Simulation summary

| Formula | System | Functional | Remark | Highest H vibrational frequency in the harmonic approximation [1/cm] | QTAIM charge of H [e] |
|---|---|---|---|---|---|
| an O vacancy holding one H in amorphous Sn-Zn oxide (Sn:Zn = 1:1) | charge +1, with H bonded to Sn at 1.74 Å, and 2.62 Å from the nearest O | r2SCAN meta-GGA | a learned potential made the glass; this method's wavenumbers just missed their lab check | 1736 | -0.35 |